Simulation summary

Calculations on W(110) on top of N-terminated Ta2N(−12−11) (ε-Fe2N structure) with r2SCAN+rVV10 yield a work of separation of 4.46 J/m², a min(W_sep, 2γ_metal) of 4.46 J/m², a Young contact angle θ_Y of 82 deg and an interfacial spacing d of 1.34 Å.
With r2SCAN+rVV10, we obtain for R-3m Sb(01-15) on P63/mmc MnBi(10-11) a work of separation of 1.17 J/m², a shortest film–substrate distance of 2.69 Å and an interfacial contact potential of 0.59 eV.